Calculated properties

compound; space group; system; theory; remark; result
Ti8CuPdZn2; I4/mmm; -; PET-OMAD-S (machine-learned potential); -; "polycrystalline shear modulus in the Voigt-Reuss-Hill approximation 39.36 GPa; Young's modulus (Voigt–Reuss–Hill average) 106.3 GPa; c11 155.4 GPa; c12 82.72 GPa; c13 114.1 GPa; c33 132.8 GPa"
Ba2ZrTiN4; P4mm; -; PET-MAD-S 1.6 (machine-learned potential); -; "polycrystalline shear modulus in the Voigt-Reuss-Hill approximation 49.88 GPa; Young's modulus (Voigt–Reuss–Hill average) 129.1 GPa; c11 168.0 GPa; c12 123.4 GPa; c13 64.11 GPa; c33 130.4 GPa"
LaIrGa2; Cmcm; -; PET-OMat-S (machine-learned potential); -; "polycrystalline shear modulus in the Voigt-Reuss-Hill approximation 18.16 GPa; Young's modulus (Voigt–Reuss–Hill average) 50.97 GPa; VRH Poisson's ratio 0.403; polycrystalline longitudinal sound velocity 3.488 km s⁻¹; polycrystalline transverse sound velocity 1.405 km s⁻¹; θD from the mean sound velocity 171.1 K"
VPd7; Fm-3m; -; MACE-MPA-0 (machine-learned potential); -; "polycrystalline shear modulus in the Voigt-Reuss-Hill approximation 62.33 GPa; Young's modulus (Voigt–Reuss–Hill average) 165.8 GPa; c11 207.4 GPa; c12 139.7 GPa; c44 93.75 GPa; VRH Poisson's ratio 0.330"
Sb2S2Se; R-3m; -; r2SCAN+D3(BJ); -; "polycrystalline shear modulus in the Voigt-Reuss-Hill approximation 22.49 GPa; Young's modulus (Voigt–Reuss–Hill average) 56.05 GPa; c11 95.47 GPa; c12 31.55 GPa; c13 18.84 GPa"
RbGaBiH; P3m1; -; MACE-MPA-0 (machine-learned potential); -; "polycrystalline shear modulus in the Voigt-Reuss-Hill approximation 8.99 GPa; Young's modulus (Voigt–Reuss–Hill average) 23.65 GPa; c11 44.69 GPa; c12 17.58 GPa; c13 13.04 GPa; c33 24.89 GPa"
Sc2MnNi2; Immm; -; MACE-MPA-0 (machine-learned potential); not the ground state; "polycrystalline shear modulus in the Voigt-Reuss-Hill approximation 38.41 GPa; Young's modulus (Voigt–Reuss–Hill average) 102.1 GPa; VRH Poisson's ratio 0.329; polycrystalline longitudinal sound velocity 5.277 km s⁻¹; polycrystalline transverse sound velocity 2.667 km s⁻¹; θD from the mean sound velocity 352.3 K"
AgIn2AsSe2; I-4m2; -; DFT-PBEsol; -; "polycrystalline shear modulus in the Voigt-Reuss-Hill approximation 17.34 GPa; Young's modulus (Voigt–Reuss–Hill average) 47.03 GPa; c11 84.48 GPa; c12 32.30 GPa; c13 46.75 GPa; c33 68.48 GPa"
Co6N; P-31m; -; MACE-MPA-0 (machine-learned potential); -; "polycrystalline shear modulus in the Voigt-Reuss-Hill approximation 88.38 GPa; Young's modulus (Voigt–Reuss–Hill average) 228.1 GPa; c11 311.1 GPa; c12 126.8 GPa; c13 108.8 GPa; c33 320.5 GPa"
Lu2NiAl4Si2; I4/mmm; -; MACE-MPA-0 (machine-learned potential); -; "polycrystalline shear modulus in the Voigt-Reuss-Hill approximation 60.14 GPa; Young's modulus (Voigt–Reuss–Hill average) 150.1 GPa; c11 167.5 GPa; c12 60.52 GPa; c13 62.08 GPa; c33 190.5 GPa"
InTa3Bi5; P6/mmm; -; PET-OMat-S (machine-learned potential); -; "polycrystalline shear modulus in the Voigt-Reuss-Hill approximation 13.41 GPa; Young's modulus (Voigt–Reuss–Hill average) 35.59 GPa; c11 119.6 GPa; c12 60.92 GPa; c13 17.21 GPa; c33 18.60 GPa"
Li2CdSiS2Se2; Fmm2; -; MACE-MPA-0 (machine-learned potential); -; "polycrystalline shear modulus in the Voigt-Reuss-Hill approximation 17.09 GPa; Young's modulus (Voigt–Reuss–Hill average) 44.16 GPa; VRH Poisson's ratio 0.292; polycrystalline longitudinal sound velocity 4.117 km s⁻¹; polycrystalline transverse sound velocity 2.232 km s⁻¹; θD from the mean sound velocity 261.6 K"
In4GaPSb4; Imm2; -; SevenNet-0 (machine-learned potential); -; "polycrystalline shear modulus in the Voigt-Reuss-Hill approximation 13.02 GPa; Young's modulus (Voigt–Reuss–Hill average) 35.19 GPa; VRH Poisson's ratio 0.351; hardness (Vickers, empirical estimate) 1.966 GPa; polycrystalline longitudinal sound velocity 3.285 km s⁻¹; polycrystalline transverse sound velocity 1.573 km s⁻¹"
BaCdIn; C2/m; -; PET-OMat-S (machine-learned potential); -; "polycrystalline shear modulus in the Voigt-Reuss-Hill approximation 12.62 GPa; Young's modulus (Voigt–Reuss–Hill average) 32.81 GPa; VRH Poisson's ratio 0.300; polycrystalline longitudinal sound velocity 2.705 km s⁻¹; polycrystalline transverse sound velocity 1.446 km s⁻¹; θD from the mean sound velocity 149.3 K"
FeCo5Pd; R3m; -; EAM (force field); -; "polycrystalline shear modulus in the Voigt-Reuss-Hill approximation 54.53 GPa; Young's modulus (Voigt–Reuss–Hill average) 147.6 GPa; c11 263.6 GPa; c12 127.8 GPa; c13 108.0 GPa; c33 295.0 GPa"
CaAl2Bi2; P6_3/mmc; lattice parameters set to CaIn2Bi2 values; DFT-HSE06; -; "polycrystalline shear modulus in the Voigt-Reuss-Hill approximation 20.17 GPa; Young's modulus (Voigt–Reuss–Hill average) 47.06 GPa; c11 55.21 GPa; c12 10.35 GPa; c13 7.93 GPa; c33 49.50 GPa"
KZnInCl6; P312; -; DFT-PBEsol; -; "polycrystalline shear modulus in the Voigt-Reuss-Hill approximation 8.35 GPa; Young's modulus (Voigt–Reuss–Hill average) 21.95 GPa; c11 44.65 GPa; c12 21.44 GPa; c13 13.10 GPa"
CoPtCu6; P-6m2; -; EAM (force field); -; "polycrystalline shear modulus in the Voigt-Reuss-Hill approximation 54.42 GPa; Young's modulus (Voigt–Reuss–Hill average) 145.2 GPa; c11 234.1 GPa; c12 129.1 GPa; c13 80.57 GPa; c33 261.2 GPa"
Ti3Ag3Ni2; R-3m; -; SevenNet-l3i5 (machine-learned potential); -; "polycrystalline shear modulus in the Voigt-Reuss-Hill approximation 33.42 GPa; Young's modulus (Voigt–Reuss–Hill average) 92.08 GPa; c11 187.4 GPa; c12 116.1 GPa; c13 76.42 GPa; c33 214.3 GPa"
NbIrSi; F-43m; lattice parameters set to NbIrGe values; DFT-PBEsol; -; "polycrystalline shear modulus in the Voigt-Reuss-Hill approximation 82.97 GPa; Young's modulus (Voigt–Reuss–Hill average) 217.2 GPa; c11 272.3 GPa; c12 147.4 GPa; c44 100.3 GPa"
Ca4NiO6; R-3c; -; DFT-PBEsol; -; "polycrystalline shear modulus in the Voigt-Reuss-Hill approximation 67.65 GPa; Young's modulus (Voigt–Reuss–Hill average) 171.4 GPa; c11 202.2 GPa; c12 81.41 GPa; c13 70.86 GPa"
MgZr4Co5; P4/mmm; -; EAM (force field); -; "polycrystalline shear modulus in the Voigt-Reuss-Hill approximation 39.00 GPa; Young's modulus (Voigt–Reuss–Hill average) 105.2 GPa; c11 136.4 GPa; c12 105.6 GPa; c13 105.6 GPa; c33 135.8 GPa"
AlV4Mo5; P4/mmm; -; PET-OMAD-S (machine-learned potential); -; "polycrystalline shear modulus in the Voigt-Reuss-Hill approximation 47.16 GPa; Young's modulus (Voigt–Reuss–Hill average) 131.3 GPa; c11 295.9 GPa; c12 151.2 GPa; c13 167.8 GPa; c33 254.3 GPa"
BaBiSe3; P-1; -; MACE-MPA-0 (machine-learned potential); -; "polycrystalline shear modulus in the Voigt-Reuss-Hill approximation 13.70 GPa; Young's modulus (Voigt–Reuss–Hill average) 36.82 GPa; VRH Poisson's ratio 0.344; polycrystalline longitudinal sound velocity 3.124 km s⁻¹; polycrystalline transverse sound velocity 1.525 km s⁻¹; θD from the mean sound velocity 159.2 K"